| Crystal | Method | Result |
|---|---|---|
| oxygen adlayer formed by exposing Pd(111) to 3 langmuirs of O₂ at 350 K | kinetic Monte Carlo on r2SCAN (VASP) | O adatom coverage 0.06 ML |
| atom of arsenic moving along Si(III)–O–Si(IV) over the 115° Si–O–Si bridge (no. 1) in glassy SiO₂ with an oxygen vacancy at a strain of -0.1% | hybrid DFT (HSE06) | form. energy w.r.t. the atom in c-Si 2.47 eV; net energy change on hopping 0.350 eV; energy barrier for the hop 1.28 eV |
| boron migrating through the Si⁰-Si³⁺-O linkage (entry 1, Si-Si distance 2.34 Å, Si-O-Si bond angle 115°) in model E of the SiO₂/Si(110) interface with total charge +1 and -3.0% applied strain | hybrid DFT (HSE06) | net energy change on hopping -0.540 eV; energy barrier for the hop 1.24 eV |
| oxygen on a monolayer of Al on Ag(111) at +3% strain | HSE06 (our DFT code, free layers: 2, k points: 12, layers: 4) | differential O adsorption energy from 1/2 to 1 ML -5.49 eV |
| tin impurity occupying silicon site 1 in plane 3, surrounded by 4 Si, at an amorphous Mo₀.₃₃Si₀.₆₇ contact on silicon (sample 2) | HSE06 + SOC | energy change on segregation from the bulk 0.17 eV; ΔΦBn -0.027 eV |
| In substituting for Ge in plane 3 at the interface of amorphous Ti₀.₃₃(Si,Ge)0.67 on Si₀.₅Ge₀.₅ (site 4, with 1 Ti, 1 Ge and 3 Si neighbors, sample 4) | DFT (r2SCAN) | extra volume due to the impurity atom 6.50 Å3; residual energy (dopant removed) 0.00042 eV; magnitude of the residual volume change ΔV_res after dopant removal 0.081 Å3 |
| Mo Σ11(332) GB + Mo vacancy (largest-volume site) | r2SCAN (our DFT code, on a learned potential's structure, mesh ang: 32) | GB segregation energy E_seg per defect -3.06 eV |
| boron impurity occupying silicon site 3 in plane 3, surrounded by 4 Si, at an amorphous Ti₀.₅₀Si₀.₅₀ contact on silicon (sample 7) | HSE06 + SOC | energy change on segregation from the bulk -0.5 eV; ΔΦBn 0.479 eV |
| oxygen adlayer formed by exposing Ru(0001) to 30 langmuirs of O₂ at 400 K | kinetic Monte Carlo on BEEF-vdW (VASP) | O adatom coverage 0.72 ML |
| a Σ11(113) grain boundary in Cu with S in hole 2 | r2SCAN (CP2K, on a learned potential's structure, mesh ang: 28, transmission mesh ang: 130) | specific resistance 1.107 fΩ m² |
| ruthenium (10-11) grain boundary co-doped with oxygen (interstitial site 1), carbon (loose substitutional site) and sulfur (tight substitutional site) | DFT (r2SCAN) | excess volume ΔV/A 2.80 Å; specific resistance 1.980 fΩ m² |
| Si(110)/SiO₂ interfacial Ge hop (model D, path CH₂–Si⁴⁺–CH₂ around site 6, CH₂ in place of O, θ(Si–O–Si) = 127°, 123°) | HSE06 (VASP, on relaxed structures, arrangements: 3, test path: True) | energy barrier for the hop 0.36 eV |
| sample 4 of silicon contacted by amorphous Co₀.₅₀Si₀.₅₀ with the Si atom at site 3 of plane 1 (adjacent to 3 Co and 2 Si) replaced by C | HSE06 + SOC | energy change on segregation from the bulk 0.78 eV; ΔΦBn 0.260 eV |
| B for Ge in the film (site 5, with 5 Ti and 3 Ge as neighbours) at a contact of amorphous Ti0.50Ge0.50 on Ge, sample 3 | r2SCAN (VASP, unrelaxed, k points: 2) | energy change on segregation from the bulk -0.1 eV; ΔΦBn 0.036 eV |
| phosphorus replacing silicon at site 2 (surrounded by 2 Ge and 2 Si) in atomic layer 2 of sample 12 of an amorphous Ti₀.₅₀(Si,Ge)0.50 contact on Si₀.₅Ge₀.₅ | r2SCAN (our DFT code, on VASP's structure) | energy change on segregation from the bulk -0.51 eV; ΔΦBn -0.602 eV |
| atomic oxygen on the Pt monolayer supported on Ir/Ru(0001) at a strain of +3.5% | RPA (VASP, k points: 12) | O chemisorption energy at 1/4 ML -0.86 eV; energy of adsorption of additional oxygen from 1/4 up to 1/2 monolayer coverage -0.41 eV |
| tin replacing silicon at site 2 (surrounded by 1 Ge and 3 Si) in atomic layer 3 of sample 4 of an amorphous Ti₀.₃₃(Si,Ge)0.67 contact on Si₀.₅Ge₀.₅ | r2SCAN (VASP, relaxed) | energy change on segregation from the bulk -0.13 eV; ΔΦBn 0.027 eV; extra volume due to the impurity atom 7.81 Å3 |
| reaction in which CF(OH) inserts into the bond between H₃Si and SiH₃ | CCSD(T) at the basis limit | barrier to insertion 66.84 kJ/mol; ΔrE -162.25 kJ/mol; singlet-triplet energy gap ΔEST of the attacker 242.77 kJ/mol |
| Σ17(410) GB of W with B inserted in cavity 1 | DFT (r2SCAN) | excess volume ΔV/A 0.355 Å; specific resistance 0.981 fΩ m² |
| a-Ti₀.₃₃Si₀.₆₇/Si contact sample 1 with interstitial Sn in the film (site 1, neighbors: 2 Ti, 8 Si) | HSE06 + SOC | energy change on segregation from the bulk 1.30 eV; ΔΦBn -0.07 eV |
| O₂ on the oxygen-precovered (0001) surface of titanium (3/4 monolayer O) | BEEF-vdW (VASP, free layers: 3, layers: 6) | O₂ dissociation barrier 0.00 eV; reaction energy for dissociative O₂ adsorption -9.17 eV; φ of the starting surface before O₂ is added 5.03 eV |
| Sb diffusion jump across site 19 along the 143° Si3+–O–Si4+ linkage in model A of the (110) Si/SiO₂ interface at a strain of -1.2% | hybrid DFT (HSE06) | form. energy w.r.t. the atom in c-Si 4.12 eV; net energy change on hopping -1.83 eV; energy barrier for the hop 0.2 eV |
| Cu Σ9(221) grain boundary | r2SCAN (VASP, on a learned potential's structure, cutoff ev: 450, mesh ang: 45) | grain boundary energy 0.867 J m-2 |
| Si hopping along O-Si⁴⁺-O at a Si(001)/SiO2 interface, model A (around 18: Si-O-Si 144° and 154°) at +0.7% strain | HSE06 (CP2K, on relaxed structures, auxiliary basis: admm-tz2p) | energy barrier for the hop 1.99 eV |
| oxygen on Co(0001) at +0.5% strain | the mean of r2SCAN and BEEF-vdW | O chemisorption energy at 1/4 ML -2.62 eV; energy of interchanging the first and second layers of the O-covered surface 0.00 eV per atom |
| atomic oxygen on a -4% strained Ag(111) surface | the mean of r2SCAN and BEEF-vdW | O chemisorption energy at 1/4 ML -0.16 eV; energy of adsorption of additional oxygen from 1/4 up to 1/2 monolayer coverage 0.83 eV; differential O adsorption energy from 1/2 to 1 ML 1.76 eV; work function shift at 1/4 ML coverage 1.65 eV; perpendicular O–substrate stretch at θ = 1/4 ML 398 cm^-1; energy of interchanging the first and second layers of the O-covered surface 0.00 eV per atom |
| reaction in which GeH₂ inserts into the bond between H₃Si and SiH₂F | CCSD(T) (PySCF, basis: cc-pV(T+d)Z) | ΔrE -178.81 kJ/mol |
| Σ27(552) grain boundary in Mo with S at interstitial site 1 | r2SCAN (our DFT code, on a learned potential's structure, grain ang: 16, mesh ang: 32, relaxed ang: 11) | GB segregation energy E_seg per defect -2.60 eV; grain boundary energy 1.07 J m-2 |
| O* on Pt_ML/Ru(0001) after O₂ exposure (30 L, T = 400 K) | kinetic Monte Carlo on the mean of r2SCAN and BEEF-vdW | O adatom coverage 0.00 ML |
| Ga jump along Si(0)-Si(2+)-O in model A of the SiO₂/Si(001) interface (entry 57, with Si-Si bond length 2.32 Å and Si-O-Si bond angle 148°) | r2SCAN (CP2K, relaxed, spin orbit: False) | form. energy w.r.t. the atom in c-Si 3.14 eV |
| phosphorus impurity occupying silicon site 1 in plane 5, surrounded by 4 Si, at an amorphous Ti₀.₃₃Si₀.₆₇ contact on silicon (sample 1) | r2SCAN (VASP, unrelaxed, k points: 4) | energy change on segregation from the bulk -0.35 eV; ΔΦBn -0.997 eV |
| As for Si in plane 4 (site 2, with 4 Si as neighbours) at a contact of amorphous Co0.50Si0.50 on Si, sample 2 | a tunnelling model on HSE06 + SOC | log₁₀ of the contact resistance-area product in Ω·cm² -9.40 |